Relaxed structures from a DFT study of interstitial Li at the Si core of the 30° Shockley partial in SiC (F-43m)

They can include metastable forms and reference structures, such as a clean host or a free molecule. Learned potentials proposed many of the starting structures, and made any amorphous part.

The defect in the dipole's cell (C288LiSi288, charge +2, net moment 1 μB), relaxed in r2SCAN:
577
Lattice="16.4965 -15.1155 0.7512 15.6266 15.1155 -0.6638 0 0 12.3218" pbc="T T T"
C 9.608 7.227 -0.275
Si 20.337 5.354 -0.164
C 20.322 7.228 -0.17
Si 11.406 7.844 -0.19
Si 22.09 7.866 -0.225
C 11.425 9.744 -0.17
C 16.855 2.197 -0.052
Si 13.271 2.824 -0.091
Si 18.613 2.835 -0.076
C 13.223 4.71 -0.142
C 18.573 4.715 -0.121
Si 15.002 5.337 -0.121
C 14.986 7.224 -0.132
Si 16.766 7.851 -0.128
C 16.771 9.737 -0.104
Si 13.224 10.365 -0.109
Si 18.549 10.363 -0.122
C 18.568 12.248 -0.071
Si 11.667 0.3 0.041
Si 16.935 0.313 0.035
C 13.269 12.261 -0.039
Si 15.074 12.897 -0.02
C 9.974 -0.362 0.115
Si 9.988 -2.25 0.229
Si 20.627 -2.194 0.184
C 22.521 -5.33 0.314
C 24.328 -2.749 0.324
Si 8.252 -4.811 0.367
Si 24.317 -4.697 0.379
C 8.273 -2.993 0.361
C 6.463 -5.39 0.455
Si 4.706 -2.233 0.548
Si 26.215 -2.244 0.675
C 4.734 -0.337 0.658
Si 3.048 0.319 0.743
C 31.68 -0.322 0.842
C 26.293 -0.289 0.947
Si 29.935 0.322 0.892
C 3.235 2.211 0.913
Si 5.059 2.819 0.974
Si 26.546 2.923 1.139
C 5.098 4.713 1.058
C 26.551 4.779 1.171
Si 6.904 5.314 1.189
Si 8.708 7.863 1.238
C 7.367 -0.501 1.259
C 8.785 2.145 1.317
C 24.768 2.372 1.285
C 10.525 4.7 1.327
Si 22.992 5.399 1.292
C 22.984 7.259 1.298
Si 10.565 2.807 1.384
Si 21.262 2.86 1.409
C 15.903 4.711 1.428
C 21.237 4.733 1.369
Si 12.314 5.33 1.381
Si 17.674 5.342 1.418
C 12.305 7.223 1.364
C 17.657 7.224 1.408
Si 14.093 7.848 1.405
Si 19.431 7.854 1.381
C 14.106 9.741 1.431
C 19.43 9.732 1.4
Si 15.895 10.368 1.447
C 23.167 -0.285 1.528
C 14.181 2.195 1.473
C 19.518 2.206 1.47
Si 15.949 2.827 1.475
C 15.934 12.259 1.508
Si 17.723 12.895 1.496
C 12.526 -0.324 1.619
C 17.851 -0.317 1.587
Si 9.001 0.269 1.571
Si 14.279 0.31 1.583
Si 19.598 0.325 1.561
Si 24.783 0.601 1.637
C 14.4 -12.901 1.692
Si 16.191 -12.269 1.671
C 16.232 -10.38 1.731
Si 18.021 -9.754 1.742
Si 16.22 -4.718 1.739
C 16.175 -2.832 1.689
Si 12.609 -2.208 1.706
Si 17.941 -2.203 1.686
Si 12.699 -9.724 1.779
C 12.693 -7.85 1.798
C 18.033 -7.862 1.765
Si 14.468 -7.226 1.765
Si 19.821 -7.24 1.8
C 14.448 -5.344 1.753
C 19.815 -5.343 1.78
Si 10.888 -4.73 1.816
Si 21.6 -4.717 1.829
C 10.855 -2.851 1.781
C 21.57 -2.814 1.762
Si 7.359 -2.301 1.841
Si 23.348 -2.179 1.809
C 23.415 -7.887 1.918
Si 9.136 -7.239 1.898
C 9.125 -5.376 1.91
C 25.221 -5.329 1.96
Si 5.575 -4.76 2.009
C 5.589 -2.89 2.037
Si 27.034 -4.752 2.115
Si 5.797 0.274 2.114
C 27.083 -2.848 2.206
Si 28.903 -2.223 2.265
C 2.188 -0.326 2.276
Si 0.445 0.317 2.325
C 29.024 -0.324 2.411
Si 27.316 0.343 2.503
C 5.988 2.153 2.505
C 27.383 2.231 2.648
Si 25.665 5.401 2.734
Si 7.816 2.742 2.78
Si 23.874 2.976 2.844
C 7.813 4.663 2.765
C 23.879 4.81 2.825
Si 9.606 5.314 2.84
C 9.608 7.226 2.806
C 22.163 2.234 2.95
C 13.22 4.706 2.939
Si 20.337 5.357 2.917
C 14.987 7.223 2.948
C 20.323 7.233 2.91
Si 11.405 7.845 2.892
Si 22.092 7.875 2.854
C 11.423 9.745 2.914
C 11.483 2.183 2.966
C 16.856 2.198 3.026
Si 13.265 2.818 2.992
Si 18.613 2.837 3.003
C 18.574 4.717 2.958
Si 15.001 5.335 2.96
Si 16.768 7.852 2.953
C 16.777 9.741 2.977
Si 13.222 10.365 2.974
Si 18.559 10.368 2.958
C 13.263 12.261 3.048
C 18.6 12.259 3.008
C 15.193 -0.32 3.128
C 20.501 -0.308 3.124
Si 11.584 0.302 3.133
Si 16.942 0.314 3.112
Si 22.22 0.355 3.06
Si 15.065 12.896 3.064
C 17.058 -12.904 3.201
Si 18.858 -12.275 3.212
C 13.512 -2.839 3.245
C 18.86 -2.83 3.249
Si 15.271 -2.204 3.216
C 9.791 -0.342 3.216
Si 13.543 -12.255 3.253
C 13.569 -10.372 3.304
C 18.905 -10.383 3.283
Si 20.702 -9.766 3.338
Si 15.352 -9.744 3.281
C 15.356 -7.858 3.302
Si 17.138 -7.233 3.302
C 11.787 -5.354 3.341
C 17.123 -5.345 3.287
Si 13.553 -4.72 3.294
Si 18.902 -4.721 3.304
Si 9.944 -2.217 3.314
Si 20.629 -2.197 3.267
C 10.033 -7.859 3.411
C 20.721 -7.866 3.354
Si 11.805 -7.227 3.35
Si 22.515 -7.247 3.431
C 22.522 -5.332 3.397
C 24.33 -2.758 3.413
C 6.455 -5.371 3.535
Si 8.217 -4.73 3.454
Si 24.316 -4.697 3.468
C 8.179 -2.816 3.453
Si 4.768 -2.241 3.624
Si 26.169 -2.205 3.729
C 4.945 -0.348 3.714
Si 3.147 0.303 3.806
C 31.652 -0.323 3.927
C 26.379 -0.313 4.015
Si 29.914 0.324 3.984
C 3.259 2.198 3.987
Si 5.073 2.808 4.047
Si 24.756 0.538 4.131
C 5.103 4.708 4.13
Si 26.548 2.917 4.223
C 26.549 4.774 4.252
Si 6.906 5.313 4.266
Si 8.708 7.863 4.319
C 8.75 2.126 4.416
C 24.778 2.345 4.356
C 10.518 4.691 4.41
C 21.232 4.735 4.449
Si 22.985 5.407 4.38
C 12.303 7.22 4.444
C 22.981 7.264 4.378
C 19.51 2.207 4.549
Si 10.551 2.793 4.471
Si 21.254 2.86 4.494
C 15.904 4.71 4.508
Si 12.31 5.325 4.462
Si 17.675 5.341 4.498
C 17.657 7.223 4.489
Si 14.093 7.846 4.485
Si 19.43 7.853 4.462
C 14.106 9.739 4.51
C 19.428 9.73 4.484
Si 15.895 10.367 4.526
C 23.19 -0.277 4.624
Si 14.282 0.309 4.645
Si 19.584 0.325 4.646
C 14.183 2.195 4.551
Si 15.95 2.826 4.554
C 15.935 12.259 4.583
Si 17.725 12.896 4.568
C 12.533 -0.327 4.667
C 17.84 -0.318 4.668
C 14.394 -12.9 4.774
Si 16.186 -12.267 4.753
C 16.229 -10.379 4.812
Si 18.018 -9.751 4.823
C 18.032 -7.86 4.845
Si 14.468 -7.227 4.848
C 14.447 -5.345 4.835
Si 16.219 -4.719 4.82
C 10.856 -2.856 4.836
C 16.173 -2.833 4.77
C 21.574 -2.81 4.844
Si 12.609 -2.211 4.773
Si 17.937 -2.203 4.766
Si 8.928 0.261 4.823
Si 12.698 -9.726 4.862
C 12.692 -7.852 4.88
Si 19.82 -7.238 4.881
C 19.815 -5.342 4.861
Si 10.889 -4.733 4.883
Si 21.601 -4.713 4.91
Si 23.358 -2.162 4.882
C 23.416 -7.888 4.996
Si 9.135 -7.241 4.96
C 9.125 -5.379 4.955
C 25.219 -5.334 5.042
Si 5.572 -4.765 5.102
Si 7.336 -2.294 5.103
Si 27.024 -4.736 5.194
C 5.576 -2.899 5.15
C 27.058 -2.829 5.275
Si 28.88 -2.215 5.346
C 2.198 -0.323 5.321
Si 0.45 0.317 5.382
Si 5.72 0.291 5.367
C 28.992 -0.315 5.504
Si 27.258 0.356 5.61
C 5.955 2.177 5.603
C 7.34 -0.489 5.683
C 27.375 2.237 5.733
C 7.807 4.67 5.847
Si 25.656 5.399 5.815
Si 7.797 2.756 5.871
Si 23.875 2.932 5.911
C 23.877 4.789 5.894
Si 9.605 5.316 5.921
C 9.608 7.226 5.885
Si 22.089 7.868 5.936
C 11.5 2.185 6.045
C 22.154 2.23 6.023
C 13.223 4.709 6.019
C 18.572 4.715 6.04
Si 15.003 5.336 6.04
Si 20.335 5.354 5.999
C 14.987 7.223 6.029
C 20.321 7.228 5.991
Si 11.405 7.847 5.97
Si 16.767 7.85 6.034
C 11.423 9.749 5.989
Si 18.549 10.363 6.039
Si 22.231 0.353 6.124
C 16.853 2.197 6.108
Si 13.271 2.823 6.07
Si 18.61 2.835 6.085
C 16.772 9.737 6.057
Si 13.221 10.367 6.051
C 18.569 12.247 6.09
C 13.264 12.263 6.121
Si 15.069 12.897 6.141
C 15.176 -0.32 6.211
C 20.496 -0.305 6.19
Si 11.667 0.3 6.202
Si 16.933 0.313 6.193
C 17.061 -12.904 6.275
Si 13.535 -12.257 6.336
Si 18.862 -12.276 6.287
C 13.501 -2.835 6.326
C 18.855 -2.831 6.327
Si 15.263 -2.204 6.296
Si 20.623 -2.193 6.339
C 9.975 -0.362 6.276
C 13.567 -10.373 6.385
C 18.906 -10.385 6.358
Si 20.704 -9.771 6.415
Si 15.35 -9.745 6.362
C 15.355 -7.86 6.383
C 20.721 -7.87 6.433
Si 11.799 -7.225 6.431
Si 17.137 -7.234 6.382
C 11.777 -5.349 6.423
C 17.122 -5.346 6.368
Si 13.547 -4.718 6.374
Si 18.9 -4.721 6.383
Si 9.988 -2.25 6.39
C 10.023 -7.849 6.492
Si 22.515 -7.25 6.51
C 22.519 -5.336 6.477
Si 8.252 -4.811 6.528
Si 24.313 -4.696 6.545
C 8.273 -2.993 6.522
C 24.32 -2.765 6.489
C 6.462 -5.388 6.615
Si 4.707 -2.233 6.709
Si 26.147 -2.183 6.808
C 4.734 -0.337 6.819
Si 3.048 0.319 6.904
C 31.673 -0.321 7.001
C 26.295 -0.285 7.1
Si 29.925 0.322 7.056
C 3.235 2.21 7.074
Si 5.058 2.818 7.135
C 5.097 4.712 7.218
Si 26.524 2.908 7.301
C 26.544 4.77 7.332
Si 6.904 5.312 7.35
C 7.367 -0.501 7.42
C 24.749 2.356 7.418
Si 8.708 7.86 7.399
C 8.785 2.145 7.478
Si 10.565 2.807 7.545
C 10.525 4.7 7.488
C 21.234 4.732 7.53
Si 12.314 5.33 7.541
Si 22.988 5.402 7.453
C 12.304 7.224 7.523
C 22.982 7.261 7.458
Si 19.431 7.854 7.542
C 14.181 2.195 7.635
C 19.513 2.206 7.631
Si 15.949 2.826 7.636
Si 21.259 2.855 7.569
C 15.904 4.71 7.589
Si 17.675 5.342 7.58
C 17.658 7.224 7.57
Si 14.093 7.849 7.565
C 14.106 9.742 7.591
C 19.43 9.732 7.561
Si 15.894 10.368 7.607
C 17.844 -0.319 7.748
C 23.089 -0.311 7.658
Si 9.001 0.269 7.732
Si 14.28 0.31 7.745
Si 19.589 0.323 7.717
Si 24.724 0.537 7.705
C 15.932 12.26 7.668
Si 17.722 12.895 7.656
Si 16.188 -12.27 7.832
C 16.17 -2.834 7.848
Si 17.934 -2.205 7.842
C 12.526 -0.325 7.781
C 14.397 -12.902 7.853
C 16.229 -10.382 7.892
Si 18.019 -9.756 7.903
Si 12.693 -9.73 7.941
C 18.031 -7.865 7.926
Si 14.466 -7.229 7.926
C 14.445 -5.346 7.913
C 19.809 -5.349 7.941
Si 16.217 -4.72 7.899
C 10.855 -2.851 7.942
C 21.553 -2.825 7.921
Si 12.609 -2.209 7.867
Si 23.325 -2.171 7.932
C 12.69 -7.854 7.958
Si 19.818 -7.243 7.96
Si 10.888 -4.731 7.977
Si 21.593 -4.721 7.986
Si 7.359 -2.301 8.002
C 23.415 -7.89 8.078
Si 9.135 -7.24 8.059
C 9.124 -5.376 8.071
C 25.221 -5.339 8.119
Si 5.575 -4.76 8.171
C 5.589 -2.891 8.199
Si 27.026 -4.737 8.269
C 27.061 -2.834 8.345
Si 5.797 0.274 8.275
Si 28.886 -2.219 8.42
C 2.185 -0.326 8.436
Si 0.441 0.317 8.486
C 29.019 -0.322 8.574
Si 27.295 0.328 8.662
C 5.988 2.153 8.665
C 27.372 2.224 8.809
Si 7.816 2.741 8.941
C 7.813 4.662 8.927
Si 25.662 5.397 8.894
Si 23.881 2.969 8.986
C 23.876 4.809 8.979
Si 9.606 5.314 9.001
C 9.608 7.225 8.967
Si 11.405 7.846 9.05
Si 22.093 7.874 9.016
C 11.483 2.183 9.128
C 22.164 2.227 9.108
C 13.22 4.706 9.099
C 18.575 4.716 9.12
Si 15.001 5.335 9.121
Si 20.338 5.356 9.078
C 14.987 7.224 9.109
C 20.324 7.233 9.072
Si 16.768 7.852 9.114
C 11.422 9.747 9.068
C 16.777 9.741 9.137
Si 13.22 10.367 9.132
Si 18.559 10.369 9.119
Si 22.21 0.341 9.198
C 16.857 2.198 9.189
Si 13.265 2.818 9.153
Si 18.614 2.835 9.165
C 13.26 12.263 9.202
C 18.599 12.259 9.168
Si 15.062 12.896 9.222
C 15.194 -0.32 9.292
C 20.488 -0.312 9.286
Si 11.585 0.302 9.295
Si 16.943 0.314 9.274
C 17.056 -12.904 9.361
Si 13.531 -12.26 9.413
Si 18.857 -12.276 9.373
C 18.904 -10.385 9.444
Si 15.348 -9.747 9.441
C 17.118 -5.348 9.448
C 13.512 -2.839 9.407
C 18.846 -2.835 9.407
Si 15.27 -2.205 9.378
Si 20.607 -2.2 9.411
C 9.791 -0.342 9.377
C 13.565 -10.375 9.465
Si 20.701 -9.768 9.499
C 15.353 -7.861 9.462
C 20.719 -7.869 9.515
Si 11.804 -7.229 9.511
Si 17.135 -7.236 9.462
C 11.786 -5.355 9.502
Si 13.552 -4.721 9.455
Si 18.896 -4.725 9.462
C 24.323 -2.769 9.55
Si 9.944 -2.218 9.475
C 10.032 -7.861 9.572
Si 22.514 -7.251 9.59
C 22.518 -5.337 9.556
Si 8.217 -4.731 9.615
Si 24.315 -4.704 9.617
C 8.179 -2.816 9.614
C 6.455 -5.372 9.697
Si 4.768 -2.241 9.785
Si 26.174 -2.204 9.883
C 4.945 -0.349 9.875
Si 3.146 0.303 9.967
C 31.651 -0.323 10.088
Si 29.911 0.322 10.142
Si 24.766 0.568 10.058
C 3.259 2.198 10.148
C 26.386 -0.32 10.214
Si 5.073 2.808 10.208
C 5.103 4.707 10.291
Si 26.541 2.916 10.381
C 26.551 4.776 10.413
Si 6.906 5.312 10.427
C 24.778 2.352 10.504
Si 22.991 5.4 10.539
C 22.983 7.26 10.54
Si 8.708 7.861 10.479
C 8.75 2.126 10.577
Si 10.551 2.793 10.632
Si 21.262 2.858 10.648
C 10.517 4.691 10.571
C 21.236 4.733 10.611
Si 12.31 5.325 10.622
C 12.302 7.22 10.604
Si 14.092 7.847 10.645
Si 19.43 7.853 10.623
C 19.428 9.73 10.645
C 14.183 2.195 10.712
C 19.516 2.206 10.713
Si 15.95 2.826 10.715
C 15.904 4.711 10.669
Si 17.675 5.341 10.66
C 17.657 7.223 10.65
C 14.106 9.74 10.67
Si 15.895 10.368 10.686
C 15.935 12.259 10.742
Si 17.725 12.896 10.728
C 12.534 -0.327 10.829
C 17.845 -0.318 10.836
C 23.205 -0.284 10.763
Si 14.283 0.31 10.807
Si 19.589 0.324 10.807
C 14.391 -12.901 10.934
Si 16.183 -12.268 10.913
C 16.173 -2.833 10.933
Si 12.609 -2.211 10.935
Si 17.936 -2.204 10.928
C 16.228 -10.38 10.972
Si 18.016 -9.753 10.984
Si 12.697 -9.726 11.022
C 12.692 -7.851 11.041
C 18.03 -7.863 11.006
Si 14.467 -7.227 11.008
Si 19.817 -7.243 11.041
C 14.447 -5.345 10.997
C 19.809 -5.348 11.021
Si 10.889 -4.734 11.044
Si 16.219 -4.719 10.981
C 10.856 -2.856 10.997
C 21.54 -2.828 10.993
Si 23.292 -2.211 10.963
Si 8.928 0.261 10.984
Si 9.136 -7.242 11.12
C 9.126 -5.38 11.116
Si 21.591 -4.729 11.065
C 23.416 -7.889 11.157
C 25.22 -5.332 11.2
Si 5.572 -4.766 11.263
C 5.576 -2.9 11.311
Si 7.336 -2.295 11.264
Si 27.03 -4.746 11.352
C 27.071 -2.844 11.436
Si 28.892 -2.215 11.505
C 2.199 -0.323 11.481
Si 0.451 0.317 11.542
Si 5.72 0.291 11.528
C 29.002 -0.317 11.674
C 7.34 -0.489 11.843
Si 27.272 0.355 11.754
C 5.955 2.178 11.764
C 27.376 2.237 11.895
Si 7.797 2.756 12.032
C 7.807 4.671 12.008
Si 25.661 5.401 11.974
Li 24.634 -0.734 12.119
Si 23.894 2.921 12.059
C 23.885 4.78 12.059
Si 9.604 5.316 12.082
C 11.5 2.185 12.206
C 22.166 2.236 12.186
Si 22.245 0.374 12.273
C 17.061 -12.904 12.435
Si 18.862 -12.276 12.447
C 15.178 -0.319 12.374
C 20.521 -0.307 12.36
Si 13.536 -12.256 12.496
C 13.568 -10.372 12.546
C 18.906 -10.384 12.519
Si 15.351 -9.745 12.523
C 15.356 -7.859 12.544
Si 17.137 -7.234 12.543
C 17.123 -5.345 12.529
Si 13.548 -4.717 12.536
Si 18.901 -4.721 12.545
C 13.502 -2.834 12.488
C 18.86 -2.83 12.49
Si 15.264 -2.203 12.459
Si 20.704 -9.77 12.576
C 20.722 -7.869 12.594
Si 11.8 -7.224 12.592
C 11.778 -5.348 12.584
C 10.024 -7.848 12.653
Si 22.516 -7.249 12.67
